| Formula | Space group | System | Theory | Result |
|---|---|---|---|---|
| ScPt5Ga | P4/mmm | - | DFT-r2SCAN | ⟨V_Bader⟩(Sc) 9.1 Å³; ⟨V_Bader⟩(Pt) 18.7 Å³; ⟨V_Bader⟩(Ga) 10.2 Å³ |
| orthorhombic SrMgPd2In4 | #38 | - | DFT-r2SCAN | hyperbolic bandwidth 0.00 eV; mean ε2 over 800–2500 nm (interband only, no Drude term) 40 |
| BaSn2Sb2 | R-3m | - | r2SCAN+rVV10 | ⟨V_Bader⟩(Ba) 29.6 Å³; ⟨V_Bader⟩(Sn) 28.8 Å³; ⟨V_Bader⟩(Sb) 41.3 Å³ |
| ScNi2Sn | P63/mmc | 119Sn Mössbauer spectrum | DFT-r2SCAN | chemical isomer shift of tin relative to SnO2 or CaSnO3 1.54 mm/s; Sn Mössbauer ΔEQ -1.65 mm/s; tin electric field gradient (Vzz) 19.9 ×10²¹ V/m²; electric field gradient asymmetry η at the tin nucleus 0.00 |